First-principles data

[ωB97M-V/C-PCM//B3LYP-D4] HF attack on cluster-modeled low-k organosilicate (Si(OSiH₃)₂(CH₃)-OSiH₃) in water with Si-O bond rupture, 3 further explicit waters, etchant at 1 mol/L, associative path (remark: this method missed its lab check): overall free-energy barrier ΔG‡ (25 °C, largest climb from the reactants or any earlier minimum) = 84.5 kJ/mol, log₁₀(k_TST/s⁻¹) per bond (25 °C, [etchant] = 1 M) = -2.0
[ωB97M-V/SMD//B3LYP-D4] the aqueous cleavage of the Si-Si bond of SiH(SiH3)2-SiH3 (a cluster model of silicon) by HF with HCl, 3 further explicit waters, etchant at 1 mol/L, its parts already together, direct path with no adduct (remark: this method missed its lab check): overall free-energy barrier ΔG‡ (25 °C, largest climb from the reactants or any earlier minimum) = 129.5 kJ/mol, decadic logarithm of the Eyring–Polanyi rate per bond in s⁻¹ at 25 °C with the pre-formed etchant complex at 1 mol dm⁻³ = -9.9
[r²SCAN-D4/SMD//B3LYP-D4] silicon–hydrogen bond cleavage by the HF₂⁻ ion in water for silicon modeled as a Si(SiH₃)₃-H cluster, 3 further explicit waters, etchant at 1 mol/L, associative path (remark: this method missed its lab check): overall free-energy barrier ΔG‡ (25 °C, largest climb from the reactants or any earlier minimum) = 75.8 kJ/mol, log₁₀(k_TST/s⁻¹) per bond (25 °C, [etchant] = 1 M) = -0.5
[ωB97M-V/C-PCM//B3LYP-D4] HF₂⁻-mediated Si–O bond scission in [SiF₃–OB(OH)₃]⁻ (borosilicate glass cluster model) in water, 3 further explicit waters, etchant at 1 mol/L, associative path (remark: this method missed its lab check; continuum solvation is poor at so high a charge): overall free-energy barrier ΔG‡ (25 °C, largest climb from the reactants or any earlier minimum) = 37.4 kJ/mol, log₁₀(k_TST/s⁻¹) per bond (25 °C, [etchant] = 1 M) = 6.2
[r²SCAN-D4/SMD//B3LYP-D4] aqueous cleavage of the B-O bond of [B(OH)F2-OSiH3]⁻ (a cluster model of borosilicate glass) by water, 3 further explicit waters, in pure water, an alternative to the lowest path found, dissociative path (remark: this method missed its lab check; rough, as a constrained structure stands in for a saddle): overall free-energy barrier ΔG‡ (25 °C, largest climb from the reactants or any earlier minimum) = 95.5 kJ/mol
[ωB97M-V/SMD//B3LYP-D4] aqueous-phase reaction of H2O with Si(SiH₃)₂(OH)-SiH₃ (Si cluster model) that breaks the Si-Si bond, 3 further explicit waters, in pure water, an alternative to the lowest path found, direct path with no adduct (remark: this method missed its lab check): overall free-energy barrier ΔG‡ (25 °C, largest climb from the reactants or any earlier minimum) = 108.4 kJ/mol
[r²SCAN-D4/SMD//B3LYP-D4] aqueous cleavage of the Si-O bond of Si(C3H7)(OH)2-OSiH3 (a cluster model of a low-k film or a silane's monolayer) by HF with H3O⁺, 3 further explicit waters, etchant at 1 mol/L, its parts already together, associative path (remark: this method missed its lab check): overall free-energy barrier ΔG‡ (25 °C, largest climb from the reactants or any earlier minimum) = 66.6 kJ/mol, decadic logarithm of the Eyring–Polanyi rate per bond in s⁻¹ at 25 °C with the pre-formed etchant complex at 1 mol dm⁻³ = 1.1
[PBE0-D3(BJ)/SMD//B3LYP-D4] the aqueous cleavage of the Si-O bond of Si(OH)2F-OSiH3 (a cluster model of SiO2) by H2SO4, 3 further explicit waters, etchant at 1 mol/L, its parts already together, associative path (remark: this method missed its lab check): overall free-energy barrier ΔG‡ (25 °C, largest climb from the reactants or any earlier minimum) = 71.0 kJ/mol, decadic logarithm of the Eyring–Polanyi rate per bond in s⁻¹ at 25 °C with the pre-formed etchant complex at 1 mol dm⁻³ = 0.4
[PBE0-D3(BJ)/SMD//B3LYP-D4] aqueous cleavage of the Si-Si bond of SiH(OH)-SiH2 in the ring SiH(OH)(SiH2)4 (a cluster model of amorphous silicon) by HF, 3 further explicit waters, etchant at 1 mol/L, associative path (remark: this method missed its lab check): overall free-energy barrier ΔG‡ (25 °C, largest climb from the reactants or any earlier minimum) = 73.2 kJ/mol, log₁₀(k_TST/s⁻¹) per bond (25 °C, [etchant] = 1 M) = 0.0
[ωB97M-V/SMD//B3LYP-D4] aqueous cleavage of the Zn-O bond of Zn(OH)(H2O)2-OSn(OH)3 (a cluster model of an oxide of In, Ga, Zn or Sn, such as IGZO or ITO) by HF with H3O⁺, 3 further explicit waters, etchant at 1 mol/L, its parts already together, a path on which the metal first binds the new group (remark: this method missed its lab check; the metal has fewer neighbors than in many solids, so may react far more easily than its film; the metal may hold too few waters; ωB97M-V's barriers on metals are below measured ones; forms with a further bridge, which can be much lower, were left out): overall free-energy barrier ΔG‡ (25 °C, largest climb from the reactants or any earlier minimum) = 18.0 kJ/mol, decadic logarithm of the Eyring–Polanyi rate per bond in s⁻¹ at 25 °C with the pre-formed etchant complex at 1 mol dm⁻³ = 9.6
[r²SCAN-D4/SMD//B3LYP-D4] Si-N bond-breaking reaction between the SiON model cluster Si(NHSiH₃)(OSiH₃)(OH)-NHSiH₃ and water in aqueous solution, 3 further explicit waters, in pure water, associative path (remark: this method missed its lab check; ωB97M-V's Si-N barriers are far below those from measured etch rates): overall free-energy barrier ΔG‡ (25 °C, largest climb from the reactants or any earlier minimum) = 71.7 kJ/mol, log10 of the pseudo-first-order Eyring rate constant per bond in s⁻¹ at 25 °C in pure water = 0.2
[ωB97M-V/SMD//B3LYP-D4] aqueous cleavage of the Sn-O bond of Sn(OH)3-OGa(OH)2(H2O) (a cluster model of an oxide of In, Ga, Zn or Sn, such as IGZO or ITO) by H2O2 (keeping its O-O bond), 3 further explicit waters, etchant at 1 mol/L, a path on which the metal first binds the new group (remark: this method missed its lab check; the metal has fewer neighbors than in many solids, so may react far more easily than its film; the metal may hold too few waters; ωB97M-V's barriers on metals are below measured ones; forms with a further bridge, which can be much lower, were left out): overall free-energy barrier ΔG‡ (25 °C, largest climb from the reactants or any earlier minimum) = 52.2 kJ/mol, log₁₀(k_TST/s⁻¹) per bond (25 °C, [etchant] = 1 M) = 3.7
[ωB97M-V/C-PCM//B3LYP-D4] Ge–Si bond cleavage in GeH(OH)₂-SiH₃ (a cluster model of SiGe) by OH⁻ in aqueous solution, 3 further explicit waters, etchant at 1 mol/L, associative path (remark: this method missed its lab check; ωB97M-V's barriers for Ge and SiGe are far above those from measured etch rates): overall free-energy barrier ΔG‡ (25 °C, largest climb from the reactants or any earlier minimum) = 70.8 kJ/mol, log₁₀(k_TST/s⁻¹) per bond (25 °C, [etchant] = 1 M) = 0.4
[ωB97M-V/C-PCM//B3LYP-D4] the aqueous cleavage of the Ge-Si bond of Ge(GeH3)2(OH)-SiH3 (a cluster model of SiGe) by F⁻, 3 further explicit waters, etchant at 1 mol/L, direct path with no adduct (remark: this method missed its lab check; ωB97M-V's barriers for Ge and SiGe are far above those from measured etch rates): overall free-energy barrier ΔG‡ (25 °C, largest climb from the reactants or any earlier minimum) = 136.6 kJ/mol, log₁₀(k_TST/s⁻¹) per bond (25 °C, [etchant] = 1 M) = -11.1
[r²SCAN-D4/SMD//B3LYP-D4] H₃PO₄-facilitated splitting of the Si–N linkage of Si(NH₂)₂F-NH₂ (a molecular model of silicon nitride) by water in aqueous media, 3 further explicit waters, etchant at 1 mol/L, associative path (remark: this method missed its lab check; ωB97M-V's Si-N barriers are far below those from measured etch rates): largest free energy barrier at 25 °C measured from the reactants or any preceding on- or off-pathway minimum = 93.0 kJ/mol, log₁₀(k_TST/s⁻¹) per bond (25 °C, [etchant] = 1 M) = -3.5
[LC-ωPBE-D3(BJ)/SMD//B3LYP-D4] H₃PO₄-facilitated splitting of the Si–N linkage of Si(NH₂)₃-N(SiH₃)₂ (a molecular model of silicon nitride) by water in aqueous media, 3 further explicit waters, etchant at 1 mol/L, an alternative to the lowest path found, associative path (remark: this method missed its lab check; ωB97M-V's Si-N barriers are far below those from measured etch rates): overall free-energy barrier ΔG‡ (25 °C, largest climb from the reactants or any earlier minimum) = 99.4 kJ/mol
[PBE0-D3(BJ)/SMD//B3LYP-D4] hydrolytic Si–N scission by liquid H2O in a Si(NH₂)₂F-NH₂ cluster representing silicon nitride, 3 further explicit waters, in pure water, associative path (remark: this method missed its lab check; ωB97M-V's Si-N barriers are far below those from measured etch rates): overall free-energy barrier ΔG‡ (25 °C, largest climb from the reactants or any earlier minimum) = 52.3 kJ/mol, log10 of the pseudo-first-order Eyring rate constant per bond in s⁻¹ at 25 °C in pure water = 3.6
[r²SCAN-D4/SMD//B3LYP-D4] F⁻-induced scission of the Ge-H bond of GeH(GeH₃)(OH)-H (a Ge model cluster) in water, 3 further explicit waters, etchant at 1 mol/L, an alternative to the lowest path found, associative path (remark: this method missed its lab check; ωB97M-V's barriers for Ge and SiGe are far above those from measured etch rates): overall free-energy barrier ΔG‡ (25 °C, largest climb from the reactants or any earlier minimum) = 129.7 kJ/mol
[LC-ωPBE-D3(BJ)/SMD//B3LYP-D4] the aqueous oxidation of the Si-Sn bond of SiF3-SnH3 (a cluster model of SiGeSn) by H2O2, 3 further explicit waters, etchant at 1 mol/L, multistep oxidation (remark: this method missed its lab check): overall free-energy barrier ΔG‡ (25 °C, largest climb from the reactants or any earlier minimum) = 76.2 kJ/mol, log₁₀(k_TST/s⁻¹) per bond (25 °C, [etchant] = 1 M) = -0.6
[ωB97M-V/SMD//B3LYP-D4] Si-Si bond cleavage in SiH₂(OH)-SiH₃ (a cluster model of silicon) by HF in aqueous solution, 3 further explicit waters, etchant at 1 mol/L, an alternative to the lowest path found, associative path (remark: this method missed its lab check): overall free-energy barrier ΔG‡ (25 °C, largest climb from the reactants or any earlier minimum) = 83.3 kJ/mol
[ωB97M-V/SMD//B3LYP-D4] the aqueous oxidation of the Ge-Si bond of Ge(OSiH3)(SiH3)2-SiH3 (a cluster model of SiGe under its native oxide) by HO2⁻, 3 further explicit waters, etchant at 1 mol/L, multistep oxidation (remark: this method missed its lab check; ωB97M-V's barriers for Ge and SiGe are far above those from measured etch rates): overall free-energy barrier ΔG‡ (25 °C, largest climb from the reactants or any earlier minimum) = 23.7 kJ/mol, log₁₀(k_TST/s⁻¹) per bond (25 °C, [etchant] = 1 M) = 8.6, base-10 logarithm of the second-order rate constant per bond in L/(mol·s) from the Eyring equation at 25 °C and infinite dilution = 9.2
[ωB97M-V/C-PCM//B3LYP-D4] aqueous-phase Si–O bond scission by H₃PO₄ + H₃O⁺ in the SiO₂ model cluster Si(OH)₃-OSi(OH)₃, 3 further explicit waters, etchant at 1 mol/L, its parts already together, associative path (remark: this method missed its lab check): overall free-energy barrier ΔG‡ (25 °C, largest climb from the reactants or any earlier minimum) = 65.2 kJ/mol, decadic logarithm of the Eyring–Polanyi rate per bond in s⁻¹ at 25 °C with the pre-formed etchant complex at 1 mol dm⁻³ = 1.4
[PBE0-D3(BJ)/SMD//B3LYP-D4] aqueous oxidation of the Ge-Ge bond of GeH2(GeH3)-GeH3 (a cluster model of germanium) by H2O2 with HCl, 3 further explicit waters, etchant at 1 mol/L, its parts already together, one-step oxidation (remark: this method missed its lab check; ωB97M-V's barriers for Ge and SiGe are far above those from measured etch rates): overall free-energy barrier ΔG‡ (25 °C, largest climb from the reactants or any earlier minimum) = 137.6 kJ/mol, decadic logarithm of the Eyring–Polanyi rate per bond in s⁻¹ at 25 °C with the pre-formed etchant complex at 1 mol dm⁻³ = -11.3
[LC-ωPBE-D3(BJ)/SMD//B3LYP-D4] aqueous cleavage of the In-O bond of [In(OH)3-OSi(OH)3]⁻ (a cluster model of a silicate of In) by water, 3 further explicit waters, in pure water, hydrolysis (remark: this method missed its lab check; the metal has fewer neighbors than in many solids, so may react far more easily than its film; the metal may hold too few waters; ωB97M-V's barriers on metals are below measured ones; forms with a further bridge, which can be much lower, were left out): overall free-energy barrier ΔG‡ (25 °C, largest climb from the reactants or any earlier minimum) = 24.0 kJ/mol, log10 of the pseudo-first-order Eyring rate constant per bond in s⁻¹ at 25 °C in pure water = 8.6
[r²SCAN-D4/SMD//B3LYP-D4] the aqueous cleavage of the Ta-O bond of TaO(OH)2-OTaO(OH)2 (a cluster model of Ta2O5) by acetic acid, 3 further explicit waters, etchant at 1 mol/L, a path on which the metal first binds the new group (remark: this method missed its lab check; the metal has fewer neighbors than in many solids, so may react far more easily than its film; the metal may hold too few waters; ωB97M-V's barriers on metals are below measured ones; forms with a further bridge, which can be much lower, were left out): overall free-energy barrier ΔG‡ (25 °C, largest climb from the reactants or any earlier minimum) = 73.0 kJ/mol, log₁₀(k_TST/s⁻¹) per bond (25 °C, [etchant] = 1 M) = 0.0
[ωB97M-V/C-PCM//B3LYP-D4] aqueous hydrolysis of the Si-N bond of Si(NH₂)₂F-NHSiH₃ (Si3N4 cluster model) assisted by ethylenediamine (EDA), 3 further explicit waters, etchant at 1 mol/L, an alternative to the lowest path found, associative path (remark: this method missed its lab check; ωB97M-V's Si-N barriers are far below those from measured etch rates): overall free-energy barrier ΔG‡ (25 °C, largest climb from the reactants or any earlier minimum) = 68.5 kJ/mol
[DLPNO-CCSD(T)/CBS//B3LYP-D4 plus ωB97M-V/SMD solvation] the aqueous cleavage of the Si-Si bond of Si(OH)3-SiH3 (a cluster model of silicon) by water (helped by HF), 3 further explicit waters, etchant at 1 mol/L, associative path (remark: this method missed its lab check): overall free-energy barrier ΔG‡ (25 °C, largest climb from the reactants or any earlier minimum) = 119.7 kJ/mol, log₁₀(k_TST/s⁻¹) per bond (25 °C, [etchant] = 1 M) = -8.2
[LC-ωPBE-D3(BJ)/SMD//B3LYP-D4] aqueous oxidation of the Si-Si bond of Si(SiH3)(PH2)(OH)-SiH3 (a cluster model of silicon with phosphorus) by peracetic acid, 3 further explicit waters, etchant at 1 mol/L, multistep oxidation (remark: this method missed its lab check): overall free-energy barrier ΔG‡ (25 °C, largest climb from the reactants or any earlier minimum) = 106.2 kJ/mol, log₁₀(k_TST/s⁻¹) per bond (25 °C, [etchant] = 1 M) = -5.8
[ωB97M-V/C-PCM//B3LYP-D4] the aqueous cleavage of the Ge-Sn bond of GeH3-SnH3 (a cluster model of GeSn) by HF, 3 further explicit waters, etchant at 1 mol/L, an alternative to the lowest path found, direct path with no adduct (remark: this method missed its lab check; rough, as a constrained structure stands in for a saddle): overall free-energy barrier ΔG‡ (25 °C, largest climb from the reactants or any earlier minimum) = 166.4 kJ/mol
[r²SCAN-D4/SMD//B3LYP-D4] NH₃ attack on SiF₃-F with Si–F cleavage in water, 3 further explicit waters, etchant at 1 mol/L, an alternative to the lowest path found, associative path (remark: this method missed its lab check; rough, as a constrained structure stands in for a saddle): overall free-energy barrier ΔG‡ (25 °C, largest climb from the reactants or any earlier minimum) = 73.8 kJ/mol
[PBE0-D3(BJ)/SMD//B3LYP-D4] aqueous-phase hydrolysis of the Si-O linkage by H₃O⁺ in the Si(OH)₂F-OSiH₃ cluster representing SiO₂, no further explicit waters, etchant at 1 mol/L, associative path (remark: this method missed its lab check; with so few waters the separated reactants lie too high, so the etchant seems too reactive): overall free-energy barrier ΔG‡ (25 °C, largest climb from the reactants or any earlier minimum) = 84.7 kJ/mol, log₁₀(k_TST/s⁻¹) per bond (25 °C, [etchant] = 1 M) = -2.0
[LC-ωPBE-D3(BJ)/SMD//B3LYP-D4] aqueous-phase hydrolysis of the In-O linkage by H₃O⁺ in the InF₂(H₂O)-OIn(OH)₂(H₂O) cluster representing In₂O₃, 3 further explicit waters, etchant at 1 mol/L, hydrolysis (remark: this method missed its lab check; the metal has fewer neighbors than in many solids, so may react far more easily than its film; the metal may hold too few waters; ωB97M-V's barriers on metals are below measured ones; forms with a further bridge, which can be much lower, were left out): overall free-energy barrier ΔG‡ (25 °C, largest climb from the reactants or any earlier minimum) = 49.2 kJ/mol, log₁₀(k_TST/s⁻¹) per bond (25 °C, [etchant] = 1 M) = 4.2